DFT results

SmMg2H7 (P41212), (101) surface, ending in H (out of Mg2H3) over MgH (out of Mg2H3), Mg, half a plane of H and H, from the bulk band edges
functional: DFT-HSE06
remark: 4f levels left out
VBM depth below vacuum: 5.27 eV

CdAlSbS (R3m), Al on Cd's site
functional: r²SCAN+rVV10 with HSE06 band edges
transition level ε(+1/0) measured from the VBM: 1.02 eV
transition level ε(+1/0) measured down from the CBM: 0.02 eV

BaAg2 (P6/mmm), (10-11)-oriented surface, Ag termination above Ba
functional: DFT-r2SCAN
shift of the outer Ag atoms toward the vacuum, relative to the slab midplane: -0.21 Å

Zn2TeSe (Cm), interstitial H
functional: r²SCAN+rVV10 with HSE06 band edges
ZPL position for electron capture by a center of charge 0: 1.47 eV
relaxation energy for electron capture in charge state 0: 0.90 eV
mean phonon energy ħω for electron capture at q = 0: 55 meV
classical barrier for nonradiative electron capture in the 0 charge state: 0.09 eV

Ca2CrNbO6 (P21/c), (010)-oriented surface, 2 O termination above Ca
functional: r²SCAN+U
γ_surf: 1.54 J/m²

TaMo4Se10 (P1)
functional: r²SCAN+rVV10
minimum Mo–Se interatomic distance: 2.52 Å
minimum Ta–Se interatomic distance: 2.56 Å

Ba8NiPdAu2 (P2/m), (001) surface, ending in half a plane of Ba over 2 Ba and NiPd and, on the other side, ending in half a plane of Ba over 2 Au
functional: DFT-r2SCAN
average surface energy: 0.49 J/m²
mean direction-averaged surface stress (tensile positive): 0.2 N/m

BaAl4S7 (Pmn21), Ba vacancy (VBa)
functional: r²SCAN with HSE06 band edges
remark: further charges may be stable
transition level ε(+2/-1) measured from the VBM: 0.74 eV
transition level ε(+2/-1) measured down from the CBM: 3.41 eV
transition level ε(-1/-2) measured from the VBM: 1.29 eV
transition level ε(-1/-2) measured down from the CBM: 2.87 eV